First-principles data

orthorhombic Ca3Zn (Cmcm), neutral interstitial Zn (Zn_i), Ca-rich limit, 24-atom supercell by HSE06 hybrid DFT (remark: doubtful: it includes the strain energy of another functional's geometry) => formation enthalpy 0.57 eV
tetragonal Ta4CoP (I422), P-site Te (Te_P), 1/4 substitution by DFT (PBEsol) => substitution energy E_sub 3.50 eV
monoclinic Cs2TeO2F4 (C2/m), neutral F vacancy (V_F), 36 atoms per supercell by HSE06 hybrid DFT => calculated maximum bandgap in the neighbourhood of the Fermi energy 2.465 eV, calculated E_LUMO − E_HOMO 2.465 eV, M_tot per cell 1 μ_B, largest local spin magnetic moment μ_spin 0.310 μ_B
(100)-oriented monoclinic KCaBrI2 surface (P2_1/m), 17.5 Å slab by SCAN+rVV10 => electron affinity (EA) 2.26 eV
CaGa4O7 (C2/c) by DFT-LDA => calculated maximum bandgap in the neighbourhood of the Fermi energy 2.631 eV, calculated E_LUMO − E_HOMO 2.631 eV
tetragonal Sc2WRh9 (P4/mmm), Sc-site Ta (Ta_Sc), 1/8 substitution by r2SCAN meta-GGA => density of states N(E) averaged over approximately EF ± 0.4 eV 0.790 states/eV per atom
(110)-oriented orthorhombic MgY3Pd2CuAl2 surface (Amm2), 3.8 Å slab by PET-MAD-S 1.6 (machine-learned potential) => surface formation energy 1.42 J/m²
monoclinic Ga6Al4P8SbAs (Pm) by HSE06 hybrid DFT (remark: doubtful: it includes the strain energy of another functional's geometry) => Ga3Al2P4As–Ga3Al2P4Sb mixing energy (R3m endmembers as reference) 0.918 meV atom⁻¹
(11-20)-oriented trigonal Zn3S2Te surface (P3m1), 5.9 Å slab by PET-OMAD-S+D3(BJ) (machine-learned potential) => surface formation energy 0.62 J/m²
(100)-oriented monoclinic Zr3Nb2N5 surface (C2/m), 4.6 Å slab by HSE06 hybrid DFT (remark: doubtful: it includes the strain energy of another functional's geometry) => surface formation energy 2.60 J/m²
orthorhombic Mo3CAs (Cmcm) by HSE06 hybrid DFT => E_f -0.09 eV/atom
tetragonal Nb5In (P4/mmm), neutral In vacancy (V_In), 24 atoms per supercell by HSE12 => density of states N(E) averaged over approximately EF ± 0.4 eV 0.671 states/eV per atom
TaNbCu2Al2 (Amm2), neutral Cu-on-Al antisite (next to 2 Al, 4 Cu, 3 Nb and 3 Ta), 36-atom cell, from the pure elements by PET-OMAD-S (machine-learned potential) => formation enthalpy 1.01 eV
(11-20)-oriented trigonal CsScMnBr6 surface (P312), 3.4 Å slab by DFT (PBEsol) => surface formation energy 0.13 J/m²
Ba2ZrGeO6 (Fm-3m), Al substituting for Ge, 1 in 4 by r²SCAN+D3(BJ)-ATM (remark: doubtful) => M_tot per cell 0.000 μ_B, largest local spin magnetic moment μ_spin 0.000 μ_B
(010)-oriented orthorhombic NbFeGe surface (Pnma), 7.6 Å slab by HSE06 hybrid DFT (remark: doubtful: it includes the strain energy of another functional's geometry) => surface formation energy 0.62 J/m²
rhombohedral Mg3Pb4S3Se4 (R3m) by TPSSh => calculated maximum bandgap in the neighbourhood of the Fermi energy 0.765 eV, calculated E_LUMO − E_HOMO 0.765 eV
monoclinic Ca5Pd2 (C2/c) by HSE06 hybrid DFT (remark: doubtful: it includes the strain energy of another functional's geometry) => E_f -0.53 eV/atom
monoclinic AgCrO3F (C2/m) by PET-OMat-S+D3(BJ) (machine-learned potential) (remark: without LO-TO splitting) => ω_max(Γ) 956 cm^-1
tetragonal ZrPd7As2 (I4/mmm) by vdW-DF2 => density of states N(E) averaged over approximately EF ± 0.2 eV 0.452 states/eV per atom
tetragonal WNi14Ga (P4/mmm), neutral Ni vacancy (V_Ni) (site 3 of 5), 32-atom host supercell, chemical potentials taken from the elemental phases by MACE-MPA-0 (machine-learned potential) => formation enthalpy 1.79 eV
(11-20)-oriented hexagonal MgSc4C2S surface (P-6m2), 5.0 Å slab by DFT-LDA => WF 3.34 eV
orthorhombic scandium(III) selenide (Sc2Se3) (Fddd), (010) slab, 5.4 Å slab by DFT (PBEsol) => electron affinity (EA) 4.26 eV
hexagonal Y3Au5 (P-62m) by DFT (PBEsol) => density of states N(E) averaged over approximately EF ± 0.2 eV 0.602 states/eV per atom, G_Hill 36.27 GPa, E_Hill 97.59 GPa, elastic tensor component C11 163.5 GPa, elastic tensor component C12 91.04 GPa, elastic tensor component C13 78.78 GPa